Relaxed structures from a DFT study of a Si dangling bond (backed by two Si and one Ge, a centre of the Pb family) near the interface of SiO2 on Si0.75Ge0.25(001) strained to Si

They can include metastable forms and reference structures, such as a clean host or a free molecule. Learned potentials proposed many of the starting structures, and made any amorphous part.

A reaction's end (Ge20H8O69SSi113), relaxed in r2SCAN:
211
Lattice="10.8886 0 0 0 10.8886 0 0.5327 0.1803 30.2467" pbc="T T T"
O 8.338 2.711 0.243
O 2.827 8.198 0.153
Si 4.417 4.109 0.631
Si 1.672 7.101 0.595
Si 3.947 9.32 0.63
Si 1.293 1.277 0.707
Si 9.155 9.1 0.742
Si 7.261 1.565 0.756
Si 9.454 3.777 0.836
Si 7.463 7.377 0.753
Si 2.826 5.413 1.839
Si 5.592 8.203 1.937
Si 2.838 0.042 1.969
Si 5.695 2.768 2.049
Si 8.331 5.525 1.961
Si 0.107 8.203 1.962
Si 8.302 10.849 2.087
Si 0.057 2.604 2.174
Si 4.225 1.406 3.32
Si 1.511 4.072 3.309
Si 4.214 6.776 3.251
Si 1.479 9.557 3.338
Si 7.009 4.153 3.39
Si 9.71 6.808 3.368
Si 6.861 9.553 3.4
Si 9.619 1.277 3.513
Si 2.88 8.173 4.644
Si 2.885 2.764 4.701
Ge 5.543 5.449 4.735
Si 8.306 8.19 4.701
Si 8.319 2.758 4.772
Ge 0.15 5.413 4.75
Ge 0.131 10.823 4.834
Ge 5.518 10.913 4.781
Ge 1.523 1.403 6.138
Si 4.198 4.082 6.147
Ge 1.544 6.838 6.12
Ge 6.953 6.844 6.134
Si 4.162 9.504 6.129
Ge 6.937 1.414 6.167
Si 9.669 4.065 6.168
Si 9.617 9.479 6.182
Si 0.135 2.737 7.546
Si 5.552 2.76 7.539
Si 8.31 5.434 7.51
Si 2.877 5.452 7.53
Si 5.554 8.2 7.515
Si 11.01 8.155 7.522
Si 2.844 10.877 7.514
Si 8.301 10.891 7.535
Si 4.179 1.384 8.851
Si 9.646 1.379 8.9
Si 1.518 4.082 8.887
Si 6.953 4.089 8.887
Si 4.213 6.838 8.896
Si 9.657 6.794 8.873
Si 1.481 9.52 8.876
Si 6.926 9.539 8.884
Si 8.305 8.167 10.213
Ge 5.516 10.91 10.242
Si 2.884 2.744 10.256
Si 8.304 2.751 10.275
Ge 5.58 5.449 10.278
Ge 11.01 5.416 10.271
Si 2.858 8.207 10.26
Ge 11 10.872 10.28
Si 9.6 9.492 11.634
Ge 1.538 1.377 11.669
Ge 6.872 1.422 11.664
Si 4.219 4.079 11.673
Si 9.658 4.066 11.692
Ge 1.52 6.817 11.669
Ge 6.983 6.838 11.69
Si 4.173 9.568 11.672
Si 8.174 10.815 12.947
Si 11.026 2.708 13.037
Si 5.556 8.234 12.997
Si 10.968 8.16 13.007
Si 5.549 2.8 13.132
Si 2.91 5.436 13.051
Si 8.348 5.441 13.087
Si 2.884 10.923 13.119
Si 9.545 1.278 14.194
Si 1.544 4.063 14.381
Si 4.278 6.869 14.369
Si 1.447 9.476 14.356
Si 6.869 9.524 14.44
Si 4.214 1.453 14.549
Si 6.984 4.135 14.486
Si 9.669 6.837 14.456
Si 10.813 10.775 15.561
Si 8.368 2.652 15.692
Si 2.832 8.139 15.713
Ge 11.104 5.459 15.768
Ge 5.778 5.717 15.845
Si 8.283 8.202 15.789
H 2.8 10.971 15.756
Si 2.997 2.993 15.929
Ge 5.577 10.919 15.93
O 0.728 1.132 16.238
H 2.625 0.313 16.446
Si 9.996 3.764 16.959
Si 4.208 4.587 17.087
Si 1.827 6.564 17.125
Si 9.405 9.734 17.096
Si 7.307 1.158 17.165
Si 4.077 9.461 17.162
O 2.239 2.639 17.402
Si 0.678 2.16 17.472
Ge 7.046 7.085 17.498
O 3.03 5.59 17.663
O 8.37 10.89 17.66
H 1.689 9.907 18.245
O 5.032 3.96 18.344
H 9.48 4.209 18.252
O 1.104 7.189 18.441
O 10.006 8.941 18.408
O 6.814 1.995 18.478
Si 5.489 8.458 18.641
S 2.854 10.392 18.706
O 11.08 1.319 18.769
Si 6.308 3.383 19.143
Si 10.648 7.663 19.191
O 7.539 4.439 19.253
O 9.623 6.403 19.283
Si 8.043 5.984 19.427
O 5.992 9.801 19.483
O 4.888 7.437 19.787
Si 10.846 1.294 20.364
O 5.788 3.091 20.625
O 9.264 1.206 20.746
O 11.082 8.176 20.66
O 0.604 2.648 20.925
O 4.65 0.756 21.035
O 7.737 6.341 20.994
Si 5.641 10.373 20.97
O 0.653 10.833 20.952
O 3.208 2.912 21.28
Si 4.595 7.626 21.375
Si 4.68 2.309 21.492
O 1.583 4.97 21.627
Si 10.933 9.478 21.607
O 7.017 10.874 21.631
O 3.058 7.237 21.677
Si 1.743 3.352 21.818
O 4.935 9.16 21.783
Si 8.572 0.25 21.869
O 9.346 9.716 21.855
O 5.521 6.648 22.262
Si 7.024 6.094 22.435
Si 2.329 6.079 22.536
O 7.003 4.527 22.872
O 5.192 2.515 23.019
O 0.788 9.216 23.008
O 8.749 0.953 23.305
O 1.46 2.855 23.326
O 3.454 5.244 23.348
O 1.344 6.733 23.629
O 7.726 6.949 23.618
Si 6.2 3.489 23.837
H 1.941 3.247 24.064
Si 0.674 8.099 24.169
O 10.03 7.779 24.487
Si 8.09 1.202 24.75
O 7.198 2.551 24.694
O 5.342 4.373 24.89
Si 3.917 5.122 24.881
Si 8.605 7.223 24.946
O 7.19 10.792 25.16
O 2.752 4.202 25.547
O 1.382 8.639 25.498
O 4.035 6.576 25.56
O 9.315 1.439 25.778
O 8.768 5.817 25.751
O 7.963 8.356 25.919
O 5.442 8.824 25.95
H 2.845 10.617 26.096
Si 6.888 9.546 26.16
O 0.76 2.692 26.396
Si 4.539 7.663 26.652
Si 2.154 9.453 26.66
Si 10.159 2.242 26.888
Si 2.038 3.57 26.85
O 9.366 3.619 27.236
Si 8.983 5.198 27.231
O 3.249 8.411 27.289
O 3.12 2.621 27.58
O 5.294 4.157 27.649
O 6.93 10.176 27.66
O 1.635 4.794 27.816
O 5.394 6.837 27.764
O 1.092 9.97 27.771
O 10.187 6.043 27.943
O 5.379 1.451 27.961
O 7.605 5.377 28.048
O 10.358 1.204 28.123
Si 4.575 2.823 28.248
Si 6.023 5.452 28.326
Si 6.161 0.24 28.718
Si 0.591 5.543 28.791
Si 11.031 10.775 28.802
O 9.923 9.752 29.41
O 1.393 6.749 29.507
O 5.106 10.212 29.538
H 7.712 7.327 29.564
O 7.23 0.948 29.694
O 4.431 3.117 29.837
O 10.936 4.465 29.857
O 5.774 5.367 29.933
H 2.346 2.408 29.968
O 0.978 0.336 30.108

A reaction's end (Ge20H8O69SSi113), relaxed in r2SCAN:
211
Lattice="10.8886 0 0 0 10.8886 0 0.5327 0.1803 30.2467" pbc="T T T"
O 2.816 8.208 0.143
O 8.325 2.721 0.235
Si 4.435 4.117 0.628
Si 1.662 7.11 0.584
Si 3.937 9.328 0.62
Si 1.3 1.291 0.705
Si 7.46 7.388 0.732
Si 9.152 9.116 0.724
Si 7.256 1.576 0.763
Si 9.444 3.788 0.819
Si 2.821 5.415 1.816
Si 8.322 5.534 1.946
Si 5.585 8.206 1.919
Si 2.834 0.048 1.966
Si 0.097 8.21 1.951
Si 5.692 2.775 2.058
Si 8.296 10.853 2.082
Si 0.043 2.609 2.16
Si 4.203 6.777 3.232
Si 4.216 1.41 3.318
Si 1.501 4.075 3.289
Si 1.467 9.561 3.327
Si 7.004 4.164 3.386
Si 9.697 6.814 3.356
Si 6.849 9.554 3.386
Si 9.611 1.282 3.505
Si 2.863 8.168 4.625
Si 2.865 2.765 4.689
Ge 0.134 5.411 4.732
Ge 5.524 5.45 4.724
Si 8.288 8.189 4.689
Si 8.304 2.758 4.761
Ge 0.116 10.822 4.825
Ge 5.502 10.908 4.771
Ge 1.505 1.403 6.129
Si 4.176 4.082 6.134
Ge 1.525 6.835 6.101
Ge 6.931 6.845 6.123
Si 4.14 9.495 6.111
Ge 6.919 1.412 6.153
Si 9.651 4.062 6.152
Si 9.595 9.48 6.169
Si 10.99 2.726 7.533
Si 5.526 2.752 7.523
Si 2.848 5.446 7.516
Si 8.284 5.426 7.491
Si 10.987 8.149 7.502
Si 5.523 8.192 7.504
Si 2.824 10.866 7.495
Si 8.272 10.885 7.524
Si 4.165 1.362 8.835
Si 9.631 6.784 8.848
Si 9.609 1.373 8.895
Si 1.485 4.069 8.864
Si 6.924 4.083 8.868
Si 4.18 6.83 8.885
Si 1.45 9.519 8.854
Si 6.892 9.534 8.87
Si 2.841 2.708 10.215
Ge 10.973 5.4 10.247
Si 2.822 8.211 10.239
Si 8.27 8.151 10.181
Si 8.258 2.743 10.269
Ge 5.542 5.43 10.261
Ge 5.498 10.902 10.251
Ge 10.958 10.853 10.267
Ge 1.496 1.361 11.65
Si 4.172 4.028 11.623
Ge 1.474 6.816 11.63
Si 9.551 9.469 11.612
Ge 6.85 1.414 11.692
Si 9.613 4.061 11.675
Ge 6.949 6.829 11.659
Si 4.132 9.562 11.665
Si 10.987 2.702 13.01
Si 2.871 5.408 12.96
Si 10.897 8.121 12.982
Si 5.528 8.223 12.968
Si 8.177 10.805 12.966
Si 5.456 2.766 13.137
Si 8.291 5.428 13.069
Si 2.817 10.901 13.116
Si 9.577 1.252 14.228
Si 1.491 4.096 14.312
Si 4.264 6.783 14.27
Si 1.397 9.422 14.309
Si 6.906 4.12 14.448
Si 6.812 9.536 14.423
Si 9.597 6.817 14.461
Si 4.095 1.423 14.574
Si 8.253 2.595 15.617
Si 2.786 8.01 15.555
Si 10.882 10.748 15.607
Ge 11.021 5.406 15.764
Ge 5.746 5.717 15.835
Si 8.228 8.232 15.78
Si 2.922 3.062 15.88
Ge 5.469 10.893 15.929
O 1.008 0.935 16.334
Si 9.881 3.657 16.872
Si 3.903 9.394 16.996
Si 4.172 4.607 17.087
Si 1.767 6.545 17.07
Si 9.366 9.761 17.089
Si 7.214 1.151 17.152
O 2.048 2.896 17.318
Si 0.618 2.112 17.392
Ge 6.92 7.186 17.495
H 2.669 10.027 17.512
O 2.999 5.626 17.644
O 8.303 10.904 17.632
H 2.809 0.813 17.902
H 9.436 4.055 18.215
O 6.796 2.047 18.449
O 4.96 3.986 18.373
O 1.062 7.258 18.353
O 9.922 8.973 18.421
Si 5.297 8.539 18.638
O 11.043 1.347 18.74
S 3.37 1.176 19.052
Si 6.256 3.405 19.145
Si 10.601 7.676 19.133
O 7.462 4.5 19.224
O 9.579 6.403 19.155
Si 7.993 6.038 19.386
O 5.815 9.856 19.497
H 3.294 10.819 19.527
O 4.768 7.479 19.784
Si 10.935 1.245 20.342
O 5.792 3.069 20.643
O 11.033 8.123 20.626
O 9.366 1.171 20.778
O 0.735 2.562 20.939
O 0.734 10.745 20.858
O 7.793 6.389 20.976
Si 5.682 10.336 21.052
O 4.757 0.732 21.361
Si 4.594 7.589 21.397
O 7.146 10.728 21.549
O 3.297 2.903 21.557
Si 11.008 9.428 21.585
Si 4.784 2.324 21.655
O 1.619 4.923 21.673
O 3.063 7.216 21.743
O 4.99 9.099 21.845
Si 8.651 0.234 21.894
Si 1.775 3.309 21.91
O 9.471 9.734 21.986
O 5.549 6.57 22.199
Si 7.088 6.134 22.419
Si 2.353 6.034 22.589
O 7.152 4.585 22.914
O 0.93 9.13 22.945
O 5.384 2.576 23.131
O 8.679 1.019 23.295
O 1.359 2.861 23.405
O 3.503 5.225 23.387
O 7.735 7.051 23.589
O 1.361 6.668 23.69
Si 6.353 3.59 23.927
H 1.864 3.204 24.148
Si 0.729 8.079 24.158
O 10.066 7.821 24.454
Si 8.126 1.253 24.783
O 7.33 2.666 24.823
O 5.46 4.501 24.926
Si 3.983 5.149 24.915
Si 8.633 7.286 24.916
O 7.19 10.868 25.197
O 1.423 8.651 25.483
O 2.857 4.193 25.594
O 4.037 6.62 25.567
O 8.771 5.871 25.714
O 9.405 1.406 25.761
O 8.01 8.426 25.894
O 5.477 8.846 25.956
H 2.855 10.647 26.085
Si 6.913 9.589 26.166
O 0.808 2.717 26.386
Si 4.561 7.695 26.66
Si 2.173 9.478 26.65
Si 10.206 2.261 26.868
Si 2.083 3.582 26.871
O 9.389 3.637 27.166
Si 8.994 5.215 27.181
O 3.278 8.455 27.295
O 3.126 2.61 27.625
O 5.291 4.163 27.65
O 1.091 9.988 27.745
O 6.954 10.18 27.679
O 1.658 4.809 27.822
O 5.409 6.848 27.764
O 5.402 1.456 27.949
O 10.2 6.051 27.902
O 7.615 5.372 28.007
O 10.394 1.249 28.128
Si 4.595 2.821 28.257
Si 6.038 5.456 28.314
Si 6.166 0.245 28.722
Si 0.589 5.555 28.774
Si 11.049 10.799 28.79
O 9.931 9.787 29.399
O 1.375 6.767 29.497
H 7.712 7.332 29.543
O 5.096 10.222 29.528
O 7.221 0.953 29.709
O 4.469 3.105 29.847
O 10.916 4.479 29.833
O 5.802 5.365 29.924
H 2.361 2.44 29.989
O 1.014 0.343 30.087

A reaction's end (Ge20H8O69SSi113), relaxed in r2SCAN:
211
Lattice="10.8886 0 0 0 10.8886 0 0.5327 0.1803 30.2467" pbc="T T T"
O 2.816 8.207 0.143
O 8.324 2.721 0.235
Si 4.435 4.117 0.628
Si 1.662 7.109 0.584
Si 3.937 9.328 0.621
Si 1.299 1.29 0.706
Si 7.46 7.388 0.732
Si 9.152 9.116 0.724
Si 7.256 1.575 0.764
Si 9.444 3.788 0.819
Si 2.821 5.414 1.816
Si 8.321 5.534 1.946
Si 5.585 8.206 1.919
Si 2.833 0.047 1.966
Si 0.097 8.21 1.95
Si 5.692 2.775 2.058
Si 8.296 10.853 2.082
Si 0.042 2.609 2.16
Si 4.203 6.776 3.233
Si 4.216 1.41 3.318
Si 1.501 4.075 3.289
Si 1.467 9.561 3.327
Si 7.004 4.163 3.386
Si 9.697 6.814 3.356
Si 6.849 9.554 3.387
Si 9.611 1.282 3.505
Si 2.863 8.168 4.625
Si 2.865 2.765 4.69
Ge 0.134 5.41 4.732
Ge 5.524 5.45 4.725
Si 8.287 8.189 4.689
Si 8.304 2.757 4.761
Ge 0.116 10.822 4.825
Ge 5.502 10.908 4.771
Ge 1.505 1.403 6.129
Si 4.176 4.081 6.134
Ge 1.524 6.835 6.101
Ge 6.93 6.844 6.123
Si 4.14 9.494 6.111
Ge 6.918 1.412 6.153
Si 9.651 4.062 6.152
Si 9.595 9.479 6.17
Si 10.99 2.725 7.533
Si 5.526 2.752 7.523
Si 2.848 5.446 7.516
Si 8.284 5.425 7.491
Si 10.986 8.148 7.502
Si 5.523 8.191 7.505
Si 2.824 10.866 7.495
Si 8.272 10.885 7.524
Si 4.164 1.361 8.835
Si 9.631 6.784 8.848
Si 9.608 1.372 8.895
Si 1.485 4.069 8.864
Si 6.923 4.082 8.869
Si 4.179 6.83 8.885
Si 1.45 9.519 8.854
Si 6.892 9.533 8.87
Si 2.841 2.708 10.215
Ge 10.972 5.399 10.247
Si 2.822 8.21 10.239
Si 8.27 8.151 10.181
Si 8.258 2.742 10.269
Ge 5.542 5.429 10.261
Ge 5.497 10.902 10.251
Ge 10.958 10.853 10.267
Si 4.172 4.028 11.623
Ge 1.474 6.816 11.63
Si 9.551 9.469 11.612
Ge 1.495 1.36 11.65
Ge 6.849 1.414 11.692
Si 9.612 4.06 11.675
Ge 6.949 6.829 11.659
Si 4.131 9.562 11.665
Si 10.986 2.701 13.01
Si 2.871 5.408 12.96
Si 10.897 8.121 12.982
Si 5.528 8.222 12.968
Si 8.176 10.805 12.966
Si 5.456 2.766 13.137
Si 8.29 5.427 13.069
Si 2.816 10.9 13.116
Si 9.576 1.252 14.228
Si 1.491 4.095 14.313
Si 4.264 6.783 14.271
Si 1.396 9.421 14.309
Si 6.906 4.12 14.449
Si 6.811 9.535 14.423
Si 9.597 6.817 14.461
Si 4.095 1.423 14.574
Si 8.253 2.595 15.617
Si 2.786 8.009 15.555
Si 10.881 10.747 15.607
Ge 11.021 5.406 15.764
Ge 5.746 5.717 15.836
Si 8.227 8.231 15.781
Si 2.922 3.061 15.881
Ge 5.468 10.893 15.929
O 1.006 0.934 16.334
Si 9.881 3.657 16.871
Si 3.901 9.395 16.995
Si 4.171 4.606 17.088
Si 1.767 6.544 17.071
Si 9.365 9.761 17.089
Si 7.213 1.151 17.151
O 2.049 2.894 17.319
Si 0.618 2.112 17.392
Ge 6.919 7.187 17.496
H 2.664 10.027 17.508
O 2.998 5.624 17.645
O 8.302 10.903 17.632
H 2.804 0.811 17.906
H 9.436 4.055 18.215
O 6.796 2.047 18.448
O 4.959 3.985 18.375
O 1.062 7.258 18.354
O 9.922 8.973 18.42
Si 5.295 8.54 18.637
O 11.042 1.347 18.74
S 3.369 1.171 19.054
Si 6.256 3.404 19.145
Si 10.601 7.676 19.133
O 7.462 4.5 19.223
O 9.579 6.403 19.154
Si 7.993 6.038 19.385
O 5.814 9.857 19.497
H 3.289 10.815 19.531
O 4.767 7.48 19.783
Si 10.936 1.246 20.342
O 5.796 3.067 20.644
O 11.031 8.124 20.627
O 9.367 1.173 20.779
O 0.737 2.562 20.939
O 0.734 10.745 20.858
O 7.794 6.388 20.976
Si 5.682 10.336 21.052
O 4.757 0.732 21.362
Si 4.594 7.59 21.397
O 7.147 10.729 21.547
O 3.3 2.907 21.552
Si 11.008 9.428 21.586
Si 4.785 2.325 21.655
O 1.619 4.924 21.674
O 3.063 7.216 21.743
O 4.992 9.099 21.845
Si 8.651 0.235 21.895
Si 1.777 3.309 21.909
O 9.471 9.736 21.988
O 5.55 6.57 22.198
Si 7.088 6.134 22.419
Si 2.353 6.035 22.589
O 7.152 4.585 22.915
O 0.93 9.132 22.945
O 5.382 2.578 23.132
O 8.676 1.021 23.295
O 1.365 2.858 23.404
O 3.503 5.227 23.388
O 7.735 7.051 23.588
O 1.361 6.669 23.691
Si 6.353 3.591 23.928
H 1.873 3.201 24.146
Si 0.729 8.08 24.158
O 10.066 7.824 24.453
Si 8.124 1.253 24.784
O 7.328 2.666 24.825
O 5.46 4.503 24.927
Si 3.982 5.149 24.916
Si 8.634 7.287 24.916
O 7.189 10.868 25.197
O 1.422 8.651 25.483
O 2.857 4.191 25.594
O 4.035 6.62 25.569
O 8.773 5.871 25.713
O 9.404 1.406 25.761
O 8.01 8.426 25.894
O 5.477 8.845 25.956
H 2.853 10.649 26.086
Si 6.913 9.588 26.166
O 0.808 2.716 26.386
Si 4.56 7.695 26.661
Si 2.172 9.479 26.651
Si 10.206 2.261 26.868
Si 2.082 3.581 26.871
O 9.389 3.637 27.166
Si 8.994 5.216 27.181
O 3.277 8.457 27.297
O 3.126 2.61 27.625
O 5.29 4.163 27.65
O 1.09 9.989 27.746
O 6.954 10.18 27.68
O 1.657 4.808 27.821
O 5.407 6.848 27.766
O 5.401 1.456 27.949
O 10.199 6.051 27.902
O 7.615 5.374 28.005
O 10.393 1.249 28.128
Si 4.595 2.821 28.257
Si 6.038 5.456 28.314
Si 6.165 0.245 28.722
Si 0.588 5.555 28.774
Si 11.047 10.799 28.79
O 9.93 9.787 29.399
O 1.376 6.766 29.497
H 7.711 7.332 29.543
O 5.095 10.222 29.528
O 7.221 0.952 29.709
O 4.468 3.106 29.847
O 10.915 4.478 29.833
O 5.803 5.364 29.924
H 2.36 2.439 29.989
O 1.012 0.342 30.088

A reaction's end (Ge20H8O69SSi113), relaxed in r2SCAN:
211
Lattice="10.8886 0 0 0 10.8886 0 0.5327 0.1803 30.2467" pbc="T T T"
O 2.827 8.209 0.146
O 8.334 2.722 0.236
Si 4.423 4.122 0.627
Si 1.671 7.113 0.589
Si 3.948 9.329 0.623
Si 1.3 1.284 0.702
Si 7.466 7.388 0.747
Si 9.157 9.113 0.738
Si 7.261 1.575 0.752
Si 9.453 3.788 0.827
Si 2.827 5.423 1.831
Si 5.593 8.211 1.931
Si 2.842 0.05 1.967
Si 5.697 2.779 2.047
Si 8.332 5.534 1.957
Si 0.109 8.213 1.959
Si 8.302 10.859 2.083
Si 0.054 2.61 2.164
Si 4.213 6.785 3.247
Si 4.226 1.416 3.318
Si 1.509 4.079 3.3
Si 1.48 9.566 3.335
Si 7.01 4.163 3.388
Si 9.71 6.817 3.365
Si 6.861 9.561 3.395
Si 9.619 1.288 3.51
Si 2.879 8.183 4.643
Si 2.882 2.773 4.697
Ge 0.149 5.419 4.744
Ge 5.54 5.458 4.733
Si 8.304 8.198 4.697
Ge 5.518 0.032 4.777
Si 8.318 2.767 4.77
Ge 0.13 10.832 4.831
Ge 1.522 1.412 6.138
Si 4.194 4.091 6.144
Ge 1.54 6.845 6.115
Ge 6.95 6.853 6.132
Si 4.161 9.514 6.128
Ge 6.935 1.421 6.164
Si 9.668 4.073 6.166
Si 9.613 9.489 6.179
Si 11.017 2.741 7.546
Si 5.548 2.767 7.536
Si 8.307 5.442 7.507
Si 2.871 5.459 7.529
Si 5.549 8.207 7.516
Si 11.006 8.163 7.516
Si 2.848 10.89 7.514
Si 8.295 10.897 7.535
Si 4.182 1.397 8.862
Si 9.637 1.384 8.902
Si 1.511 4.086 8.884
Si 6.949 4.095 8.881
Si 4.207 6.844 8.896
Si 9.652 6.804 8.87
Si 1.481 9.529 8.864
Si 6.917 9.548 8.886
Si 8.297 8.175 10.211
Si 2.877 2.757 10.262
Si 8.291 2.756 10.277
Ge 5.573 5.448 10.273
Ge 11.002 5.421 10.266
Si 2.849 8.218 10.255
Ge 5.516 10.92 10.258
Ge 11.001 10.875 10.272
Si 9.608 9.492 11.625
Ge 1.529 1.382 11.668
Ge 6.873 1.43 11.69
Si 4.209 4.094 11.684
Si 9.647 4.073 11.686
Ge 1.513 6.823 11.659
Ge 6.97 6.84 11.681
Si 4.155 9.579 11.676
Si 11.025 2.725 13.028
Si 10.951 8.139 13.003
Si 5.542 8.238 12.983
Si 8.223 10.835 12.951
Si 8.327 5.44 13.08
Si 2.913 5.476 13.059
Si 2.848 10.917 13.133
Si 5.508 2.793 13.152
Si 9.585 1.297 14.231
Si 1.419 9.461 14.346
Si 1.546 4.085 14.358
Si 4.258 6.924 14.402
Si 6.891 9.523 14.383
Si 6.949 4.146 14.476
Si 9.652 6.818 14.463
Si 4.156 1.432 14.57
Si 10.858 10.772 15.595
Si 8.341 2.665 15.667
Ge 11.096 5.439 15.775
Ge 5.76 5.736 15.845
Si 2.816 8.218 15.765
Si 8.265 8.207 15.773
Ge 5.62 10.928 15.847
Si 2.977 3.02 15.925
O 0.986 0.977 16.276
Si 10 3.691 16.926
Si 7.296 1.167 17.132
Si 4.199 4.602 17.089
Si 1.812 6.577 17.12
Si 4.128 9.612 17.139
Si 9.379 9.733 17.094
Si 0.706 2.09 17.421
O 2.177 2.789 17.396
Ge 7.006 7.112 17.494
H 1.129 9.326 17.588
O 8.345 10.897 17.644
O 3.034 5.625 17.652
H 1.375 9.977 17.848
H 9.545 4.078 18.268
S 3.335 0.256 18.434
O 6.781 1.995 18.438
O 4.994 3.967 18.362
O 1.057 7.164 18.436
O 9.861 8.872 18.418
Si 5.477 8.517 18.649
O 11.087 1.295 18.742
Si 6.282 3.369 19.127
O 7.514 4.428 19.215
O 9.602 6.334 19.249
Si 10.588 7.625 19.174
Si 8.015 5.97 19.402
H 2.972 10.326 19.438
O 6.069 9.77 19.556
O 4.792 7.499 19.755
Si 10.872 1.246 20.337
O 5.805 3.048 20.619
O 11.03 8.13 20.645
O 9.296 1.165 20.745
O 0.644 2.584 20.92
O 0.682 10.766 20.892
O 7.736 6.333 20.974
Si 5.683 10.346 21.032
O 4.682 0.718 21.146
O 3.234 2.88 21.284
Si 4.572 7.612 21.363
Si 4.707 2.29 21.52
O 1.594 4.928 21.627
Si 10.946 9.436 21.591
O 3.038 7.221 21.685
O 7.051 10.848 21.702
Si 1.764 3.31 21.817
O 4.94 9.129 21.812
Si 8.609 0.243 21.9
O 9.38 9.71 21.906
O 5.507 6.602 22.2
Si 7.021 6.09 22.413
Si 2.325 6.046 22.538
O 7.028 4.529 22.866
O 5.21 2.539 23.041
O 0.838 9.168 22.972
O 8.789 0.982 23.317
O 1.483 2.818 23.327
O 3.464 5.23 23.348
O 1.331 6.687 23.633
O 7.692 6.965 23.601
Si 6.226 3.508 23.849
H 1.958 3.22 24.062
Si 0.673 8.069 24.148
O 10.015 7.781 24.43
O 7.223 2.571 24.706
Si 8.11 1.218 24.756
O 5.371 4.407 24.893
Si 3.932 5.13 24.88
Si 8.595 7.234 24.917
O 7.2 10.808 25.149
O 4.036 6.594 25.543
O 1.359 8.61 25.49
O 2.777 4.204 25.553
O 8.768 5.833 25.73
O 9.325 1.439 25.796
O 7.97 8.372 25.897
O 5.448 8.837 25.942
H 2.813 10.608 26.041
Si 6.894 9.561 26.148
O 0.767 2.71 26.393
Si 4.539 7.678 26.639
Si 2.136 9.45 26.633
Si 10.169 2.259 26.894
Si 2.046 3.582 26.852
O 9.37 3.637 27.224
Si 8.983 5.216 27.213
O 3.246 8.427 27.268
O 3.118 2.629 27.59
O 5.293 4.165 27.644
O 6.936 10.188 27.649
O 1.081 9.979 27.744
O 1.638 4.811 27.81
O 5.386 6.847 27.753
O 10.188 6.059 27.926
O 5.382 1.459 27.956
O 7.603 5.395 28.027
O 10.375 1.23 28.135
Si 4.579 2.831 28.247
Si 6.022 5.464 28.315
Si 6.164 0.248 28.711
Si 0.588 5.559 28.781
Si 11.041 10.786 28.795
O 9.93 9.77 29.407
O 1.388 6.764 29.501
O 5.11 10.217 29.53
H 7.715 7.336 29.558
O 7.231 0.956 29.689
O 4.441 3.124 29.836
O 10.928 4.481 29.844
O 5.779 5.378 29.923
H 2.353 2.424 29.973
O 1.009 0.333 30.091
